First-principles data

Task: estimate the r2SCAN+DMFT at 600 K with no U on the anions result for δ′-Ti$_{2}$N.
Answer: optical spectral weight ratio SW_DMFT/SW_band (0.5 eV cutoff) 95 %, visible light transmittance of a 10 nm metal film (DMFT) 25 %, flat-surface solar absorptivity calculated by DMFT 43.4 %, optical absorption coefficient α at λ = 5000 nm (DMFT) 26.3 per μm, 5000 nm optical reflectivity within DMFT 86 % and paramagnetic gap from the DMFT optics calculation 0.0 eV

Task: estimate the r2SCAN+DMFT at 600 K with no U on the anions result for Ti$_{5}$MgN$_{6}$ [C2/m].
Answer: optical spectral weight ratio SW_DMFT/SW_band (0.5 eV cutoff) 91 %, visible light transmittance of a 10 nm metal film (DMFT) 75 %, flat-surface solar absorptivity calculated by DMFT 40.7 %, optical absorption coefficient α at λ = 5000 nm (DMFT) 47.4 per μm, 5000 nm optical reflectivity within DMFT 95 % and paramagnetic gap from the DMFT optics calculation 0.0 eV

Task: estimate the r2SCAN+DMFT at 600 K with no U on the anions result for WTi$_{7}$N$_{8}$ [Fm$\bar{3}$m].
Answer: optical spectral weight ratio SW_DMFT/SW_band (0.5 eV cutoff) 86 %, visible light transmittance of a 10 nm metal film (DMFT) 58 %, flat-surface solar absorptivity calculated by DMFT 23.1 %, optical absorption coefficient α at λ = 5000 nm (DMFT) 59.8 per μm, 5000 nm optical reflectivity within DMFT 94 % and paramagnetic gap from the DMFT optics calculation 0.0 eV

Task: estimate the r2SCAN+DMFT at 600 K with no U on the anions result for ordered Zr$_{0.5}$Ti$_{0.5}$N [P4/mmm].
Answer: optical spectral weight ratio SW_DMFT/SW_band (0.5 eV cutoff) 90 %, visible light transmittance of a 10 nm metal film (DMFT) 68 %, flat-surface solar absorptivity calculated by DMFT 25.9 %, optical absorption coefficient α at λ = 5000 nm (DMFT) 72.9 per μm, 5000 nm optical reflectivity within DMFT 97 % and paramagnetic gap from the DMFT optics calculation 0.0 eV